According to r2SCAN ΔSCF on r2SCAN+rVV10 geometries, a surface Rh atom (bonded to 9 Rh, and to N and Hf of the adsorbate; 0.3 Å above the adsorbate-free surface's top heavy atom; one of 2 alike) beside intact adsorbed HfCp(NMe2)3 on uncovered (111) face of rhodium (1.01 nm⁻² coverage) (remark: its lab check passed, but had no case like this; partly dissociated, with a bond stretched by over 18%) has a core-level Rh 3d5/2 binding energy (from the Fermi level, calibrated to one measured line) of 307.16 eV, a core-level Rh 3d5/2 binding-energy shift (relative to the substrate's own line) of -0.06 eV, an initial-state part of the Rh 3d5/2 shift (relative to the substrate's own line) of -0.24 eV and a final-state (screening) part of the Rh 3d5/2 shift (relative to the substrate's own line) of 0.18 eV.